DFT results

We ran PET-OMat-S (machine-learned potential) on Rb2TiBrCl5 (I4mm) (+2.25% uniaxial strain along [110], other dimensions held) and found that its energy relative to the unstrained cell is 0.709 meV/atom and its uniaxial stress, positive in tension is 0.317 GPa. When α-As (+1.2% biaxial strain in the (0001) plane) is calculated with PET-OMat-S+D3(BJ) (machine-learned potential), the energy relative to the unstrained cell is 2.490 meV/atom and the mean in-plane stress, positive in tension is 1.562 GPa.